Computed values

crystal & space group & case & theory & remark & E_vac − E_CBM [eV] & expt. \\
\hline
ordered PtSSe₀.₅Te₀.₅ (010) & Cm, #8 & 3.8 Å thick film & LDA & - & 4.59 & - \\
GaBP₂ (112̄0) & P3m1, #156 & 7.0 Å thick film & LDA & - & 4.50 & - \\
r-boron nitride & - & 2D sheet, 3-layer slab & LDA & doubtful & 1.77 & BN (cubic, F-43m): electron affinity -0.3 eV \\
CdZn₂Se₃ (101̄0) & P6₃mc, #186 & 7.1 Å thick film & PBE & - & 3.98 & - \\